First-principles data

| Formula | Symmetry | System | Method | Remark | Result |
|---|---|---|---|---|---|
| hydrogen-terminated silicon (111) surface with a single hydrogen atom on every outermost silicon atom | - | ordered monolayer of the alkene C12H7F17 (Si-H* + R-CH=CH2 → Si-CH2CH2R*, R = 1H,1H,2H,2H-perfluorodecyl), 3.13 molecules per nm², 2 per cell | rev-vdW-DF2 | not checked against measurements | per-molecule reaction energy ΔEr (from the uncoated surface and gaseous reactant, ΔEr < 0 favorable) -2.07 eV; area-normalized reaction energy with respect to the uncoated substrate and the vapor (negative values favorable) -6.5 eV/nm² |
| H3O⁺-assisted hydrolytic Ge–F bond scission in aqueous [GeF4–F]⁻ | - | 3 further explicit waters, etchant at 1 mol/L, associative path | ωB97M-V/SMD//B3LYP-D4 | this method missed its lab check | free energy of activation ΔG_act (25 °C, max. rise from reactants or any prior minimum) 57.2 kJ/mol; log₁₀(k_TST/s⁻¹) per bond (25 °C, [etchant] = 1 M) 2.8; base-10 logarithm of the second-order rate constant per bond in L/(mol·s) from the Eyring equation at 25 °C and infinite dilution 2.8 |
| the first transition state in the aqueous cleavage of the Si-N bond of Si(NH2)3-NH2 (a cluster model of silicon nitride) by H3PO4 | - | 3 further explicit waters, etchant at 1 mol/L, associative path; at this point: Si-O forms and H transfer | ωB97M-V/SMD//B3LYP-D4 | - | Si-N Wiberg bond order (bond to the leaving group) 0.89; intrinsic atomic orbital partial charge on the central silicon atom 1.77 e; IAO-derived partial atomic charge on the N being displaced -1.04 e; forming-bond Si–O Wiberg index 0.08 |
| monoclinic HfO2 | P21/c | Ir on Hf's site, net spin 1 μB at charge -2 and 0 μB at charge -3 | DFT-r2SCAN | one charge is never the lowest (negative U); such barriers missed their lab check, and real ones can be far lower | electron capture barrier Eb (classical, CCD, initial charge state q = -2) 0.05 eV; non-radiative electron-capture barrier by Marcus theory, starting from charge state -2 0.06 eV |
| indium gallium zinc oxide | P2/m, no. 10 | oxygen divacancy, with its cations ordered, on the O site with 3 In + 1 Zn neighbours at a mean 2.12 Å and the O site with 3 In + 1 Zn neighbours at a mean 2.12 Å, net spin 1 μB at charge +1 and 0 μB at charge 0, in a metastable form at charge 0 | DFT-HSE06 | one charge is never the lowest (negative U); from an extrapolated curve; such barriers missed their lab check, and real ones can be far lower | non-radiative electron-capture barrier by Marcus theory, starting from charge state +1 0.22 eV; activation barrier for capture of a hole at charge 0, Marcus model 0.98 eV |
| Ti–O scission reaction between HF and a water-solvated titanium silicate cluster (Ti(OH)3-OSi(OH)3) | - | 3 further explicit waters, etchant at 1 mol/L, a path on which the metal first binds the new group | ωB97M-V/C-PCM//B3LYP-D4 | this method missed its lab check; the metal has fewer neighbors than in many solids, so may react far more easily than its film; the metal may hold too few waters; ωB97M-V's barriers on metals are below measured ones; forms with a further bridge, which can be much lower, were left out | free energy of activation ΔG_act (25 °C, max. rise from reactants or any prior minimum) 41.6 kJ/mol; log₁₀(k_TST/s⁻¹) per bond (25 °C, [etchant] = 1 M) 5.5 |
| bare Ru(0001) | - | H2 adsorbed on a full inhibitor layer of acetylacetone (enol) (bound by Hacac → C5H7O2* + ½ H2; 2.5 per nm²), 1.57 nm² cell, gas at 10 Pa | transition-state theory on r2SCAN+rVV10 | this method missed its lab check on layers' densities and losses; the adsorbed molecule has a nearly broken bond | log10 of the equilibrium site occupancy (fraction of sites) by the intact molecule at 250 °C, neglecting reactions -5.8 |
| the reactant complex of the gas-phase reaction Al(CH3CH(CH3)O)(CH3)2 + cyclo[NHSiH2NHSiH2] → Al(cyclo[NSiH2NHSiH2])(CH3CH(CH3)O)(CH3) + CH4 | - | singlet; second reactant: a molecular model of a silazane ring of two Si; surface modeled: silicon nitride | ωB97X-D3(BJ) | a structure keeps a stray imaginary mode | entropy relative to the separated reactants at 298 K and 1 bar -197.3 J/(mol K) |
| Ge(001)-(2×1):H surface, apart from the reacting sites | - | reaction H2Se(g) → SeH* + H* (dissociative adsorption) at the two atoms of one dimer (bare Ge and bare Ge), 2.56 nm² cell | r2SCAN+rVV10 | - | product-state bond length of the newly formed Se–Ge bond 2.38 angstrom; product-state bond length of the newly formed H–Ge bond 1.54 angstrom |
| fourth transition state in the aqueous cleavage of the Si-N bond of Si(OH)2F-NHSiH3 (a cluster model of silicon nitride) by water (helped by H3PO4) | - | 3 further explicit waters, etchant at 1 mol/L, associative path; at this point: Si-N breaks | B3LYP-D4/C-PCM | - | d(Si–N) for the bond to the leaving group 2.923 angstrom; magnitude of the imaginary wavenumber 77 cm⁻¹ |
| gas-phase reaction between InF3 and CH3 yielding InF2 and CH3F by abstraction | - | - | ωB97X-D3(BJ) | - | reacting In-F bond length in reactant 1 1.92 angstrom; BO_Mayer(In–F) of the reacting bond in reactant 1 0.91; q_Hirshfeld(In) in the first reactant 0.99 e |
| Ti(HN(CH3)2)(NH2)Cp adsorbed on N/Ti-terminated TiN(100) | - | - | rev-vdW-DF2 | - | longest carbon-carbon bond length in the adsorbate 1.43 angstrom |
| nickel disilicide | Fm-3m, no. 225 | Al-on-Ni substitution | DFT-r2SCAN | not checked against measurements | relaxation volume 13.2 Å³; strain derivative of the formation energy under tensile biaxial strain in the (001) plane -82 meV/%; strain derivative of the defect formation energy under uniaxial tension along [100] -24 meV/% |
| Sn + Xe system (two neutral atoms in free space) | - | lowest electronic state found, relative to the separate atoms | scalar-relativistic ωB97M-V | not checked against measurements | interaction potential at an internuclear distance of 0.35 Å 9747.9 eV; interaction potential at an internuclear distance of 0.4 Å 6834.0 eV; interaction potential at an internuclear distance of 0.45 Å 4940.6 eV; interaction potential at an internuclear distance of 0.5 Å 3654.9 eV; interaction potential at an internuclear distance of 0.6 Å 2060.6 eV; interaction potential at an internuclear distance of 0.7 Å 1220.9 eV |
| the gas-phase dissociation Al(SiH3)⁺ → Al + SiH3⁺ | - | - | ωB97M-V//ωB97X-D3(BJ) | not checked against measurements | E_diss at 0 K 3.10 eV |
| amorphous Si3N4 with 4.3 NH2 and 4.3 NH per 100 Å² of surface | - | reaction WF6 → WF5* + F* (opening one of the surface's Si-N bonds), 1.16 nm² cell, gas at 10 Pa | transition-state theory on optB88-vdW//r2SCAN+rVV10 | r2SCAN+rVV10 missed its lab check on sticking probabilities; a higher saddle may lie on the way; an unconfirmed saddle; its edge-sharing tetrahedra may be unusually reactive; one patch of a glass that a learned potential made; the adsorbed molecule has a nearly broken bond; the slab has a lower form; with estimated vibrations | Arrhenius Ea of the reaction from the adsorbed state at 250 °C 0.72 eV; log10 of the surface reaction rate constant relative to the adsorbed state, k in s⁻¹, T = 250 °C 8.9; log10 of the site-normalised forward rate (s⁻¹) at 250 °C, reverse step neglected 3.9 |